According to B2GP-PLYP-D3(BJ)//ωB97X-D3(BJ), the gas-phase dissociative ionization e⁻ + Ti(NMe2)(OH)2 → Ti(NMe2)(OH) + OH⁺ + 2 e⁻ (remark: not checked against measurements) has a thermodynamic threshold energy at 0 K of 18.24 eV.
At the B2GP-PLYP-D3(BJ)//ωB97X-D3(BJ) level, the Al(AsH3) + H⁻ channel of DEA to gaseous AlH(AsH3) (remark: not checked against measurements; the neutral has a lower form) shows a thermodynamic threshold energy at 0 K of 2.41 eV.
At the PBE0-D3(BJ)//ωB97X-D3(BJ) level, the gas-phase dissociative electron attachment e⁻ + SnCl(NMe2) → SnCl⁻ + NMe2 (remark: not checked against measurements) shows a thermodynamic threshold energy at 0 K of 1.29 eV.
According to r2SCAN-D4//ωB97X-D3(BJ), the gas-phase dissociative ionization e⁻ + ZnMe(NCO) → Zn(NCO) + CH3⁺ + 2 e⁻ (remark: not checked against measurements) has a thermodynamic threshold energy at 0 K of 13.27 eV.
At the ωB97M-V//ωB97X-D3(BJ) level, the gas-phase ion-pair formation e⁻ + ScCl2(NEtMe) → ScCl(NEtMe)⁺ + Cl⁻ + e⁻ (remark: not checked against measurements) shows a thermodynamic threshold energy at 0 K of 7.49 eV.
At the PBE0-D3(BJ)//ωB97X-D3(BJ) level, Br-atom loss on electron ionization of gaseous YCl2Br (products: YCl2⁺ + Br + 2 e⁻) (remark: not checked against measurements) shows a thermodynamic threshold energy at 0 K of 11.18 eV.
At the PBE0-D3(BJ)//ωB97X-D3(BJ) level, dissociative electron capture by gaseous HOCH2CH2OH to form atomic hydrogen and HOCHCH2OH⁻ (a loose cluster of fragments) (parent molecule: ethylene glycol) (remark: not checked against measurements) shows a thermodynamic threshold energy at 0 K of 1.31 eV.
At the B2GP-PLYP-D3(BJ)//ωB97X-D3(BJ) level, the gas-phase dissociative electron attachment e⁻ + SiPhF3 → SiF3 + Ph⁻ (remark: not checked against measurements) shows a thermodynamic threshold energy at 0 K of 3.64 eV.
At the r2SCAN-D4//ωB97X-D3(BJ) level, the gas-phase dissociative electron attachment e⁻ + Co(CO)(NO)(NCMe) → Co(CO)(NO)⁻ + MeCN (NCMe: acetonitrile) (remark: not checked against measurements) shows a thermodynamic threshold energy at 0 K of -0.14 eV.
At the r2SCAN-D4//ωB97X-D3(BJ) level, H-atom loss on electron ionization of gaseous RuH2(CO)2 (products: RuH(CO)2⁺ + H + 2 e⁻) (remark: not checked against measurements) shows a thermodynamic threshold energy at 0 K of 10.40 eV.
At the r2SCAN-D4//ωB97X-D3(BJ) level, the gas-phase electron-impact dissociative ionization SiFClBrI + e⁻ → Cl⁺ + SiFBrI + 2e⁻ (remark: not checked against measurements) shows a thermodynamic threshold energy at 0 K of 17.51 eV.
At the CCSD(T)//ωB97X-D3(BJ) level, the gas-phase electron-impact dissociative ionization TaH2 + e⁻ → H⁺ + TaH + 2e⁻ (remark: not checked against measurements; a ground state's spin is unsure) shows a thermodynamic threshold energy at 0 K of 16.29 eV.
According to B2GP-PLYP-D3(BJ)//ωB97X-D3(BJ), the gas-phase dissociative electron attachment e⁻ + BMeI2 → BI2⁻ + CH3 (remark: not checked against measurements) has a thermodynamic threshold energy at 0 K of 2.55 eV.
At the PBE0-D3(BJ)//ωB97X-D3(BJ) level, the gas-phase dissociative ionization e⁻ + CuCp(NMe3) → Cu(NMe3) + Cp⁺ + 2 e⁻ (remark: not checked against measurements) shows a thermodynamic threshold energy at 0 K of 11.37 eV.
At the CCSD(T)//ωB97X-D3(BJ) level, the gas-phase dissociative ionization e⁻ + NbO(OH) → Nb(OH) + O⁺ + 2 e⁻ (remark: not checked against measurements; a large triples correction) shows a thermodynamic threshold energy at 0 K of 21.13 eV.
At the ωB97M-V//ωB97X-D3(BJ) level, O-atom loss on electron ionization of gaseous ZrOCl (products: ZrCl⁺ + O + 2 e⁻) (remark: not checked against measurements) shows a thermodynamic threshold energy at 0 K of 14.30 eV.
According to B2GP-PLYP-D3(BJ)//ωB97X-D3(BJ), dissociative attachment of a free electron to an isolated PdH molecule to form Pd⁻ and H (remark: not checked against measurements) has a thermodynamic threshold energy at 0 K of 1.69 eV.
According to B2GP-PLYP-D3(BJ)//ωB97X-D3(BJ), the gas-phase ion-pair formation e⁻ + Nb(NtBu)Br2 → NbBr2⁻ + NtBu⁺ (rearranged) + e⁻ (remark: not checked against measurements; a ground state's spin is unsure) has a thermodynamic threshold energy at 0 K of 10.23 eV.
According to ωB97M-V//ωB97X-D3(BJ), the gas-phase dissociative ionization e⁻ + Co(CO)2(NO)(N2) → Co(CO)2(N2)⁺ + NO + 2 e⁻ (remark: not checked against measurements; spin-contaminated) has a thermodynamic threshold energy at 0 K of 8.14 eV.
At the PBE0-D3(BJ)//ωB97X-D3(BJ) level, the electron-attachment-induced fragmentation of vapor-phase CHFBr into CFBr⁻ and neutral H (remark: not checked against measurements) shows a thermodynamic threshold energy at 0 K of 1.98 eV.
According to ωB97M-V//ωB97X-D3(BJ), the CF3CCF2 + F⁻ channel of DEA to gaseous C3F6 (parent molecule: hexafluoropropene) (remark: not checked against measurements) has a thermodynamic threshold energy at 0 K of 1.83 eV.
According to r2SCAN-D4//ωB97X-D3(BJ), the gas-phase ion-pair formation e⁻ + Mo(tBu)Cl5 → Mo(tBu)Cl4⁺ (as loosely held pieces) + Cl⁻ + e⁻ (remark: not checked against measurements; the neutral has a lower form) has a thermodynamic threshold energy at 0 K of 5.08 eV.
According to ωB97M-V//ωB97X-D3(BJ), the gas-phase dissociative ionization e⁻ + Rh(MeCp)(CO)2 → Rh(MeCp)(CO) + CO⁺ + 2 e⁻ (remark: not checked against measurements; a ground state's spin is unsure) has a thermodynamic threshold energy at 0 K of 16.31 eV.
At the r2SCAN-D4//ωB97X-D3(BJ) level, the gas-phase dissociative ionization e⁻ + MoH3 → MoH2 + H⁺ + 2 e⁻ (remark: not checked against measurements) shows a thermodynamic threshold energy at 0 K of 16.04 eV.
At the B2GP-PLYP-D3(BJ)//ωB97X-D3(BJ) level, the electron-attachment-induced fragmentation of vapor-phase InHF into InH⁻ and neutral F (remark: not checked against measurements) shows a thermodynamic threshold energy at 0 K of 3.31 eV.
At the r2SCAN-D4//ωB97X-D3(BJ) level, the gas-phase ion-pair formation e⁻ + GaCl(NEt2) → Ga(NEt2)⁺ + Cl⁻ + e⁻ (remark: not checked against measurements) shows a thermodynamic threshold energy at 0 K of 6.24 eV.
At the ωB97M-V//ωB97X-D3(BJ) level, the gas-phase dissociative ionization e⁻ + WEtF5 → WF5⁺ + C2H5 + 2 e⁻ (remark: not checked against measurements) shows a thermodynamic threshold energy at 0 K of 11.03 eV.
According to B2GP-PLYP-D3(BJ)//ωB97X-D3(BJ), the CH2ClCH2 + Cl⁻ channel of DEA to gaseous CH2ClCH2Cl (parent molecule: 1,2-dichloroethane) (remark: not checked against measurements) has a thermodynamic threshold energy at 0 K of -0.06 eV.
At the CCSD(T)//ωB97X-D3(BJ) level, the gas-phase dissociative ionization e⁻ + GaMe(OMe) → Ga(OMe) + CH3⁺ + 2 e⁻ (remark: not checked against measurements) shows a thermodynamic threshold energy at 0 K of 10.67 eV.
According to ωB97M-V//ωB97X-D3(BJ), the gas-phase dissociative ionization e⁻ + CrO2Br2 → CrO2Br + Br⁺ + 2 e⁻ (remark: not checked against measurements; unsure, as CCSD(T) disagrees; the double hybrid and the other functionals disagree) has a thermodynamic threshold energy at 0 K of 13.80 eV.
At the r2SCAN-D4//ωB97X-D3(BJ) level, the gas-phase dissociative electron attachment e⁻ + WF5(OSiMe3) → WF5⁻ + OSiMe3 (remark: not checked against measurements) shows a thermodynamic threshold energy at 0 K of 2.75 eV.
According to PBE0-D3(BJ)//ωB97X-D3(BJ), the fragmentation of gaseous WF5(OH) into WF5 and OH⁻ upon electron capture (remark: not checked against measurements) has a thermodynamic threshold energy at 0 K of 2.48 eV.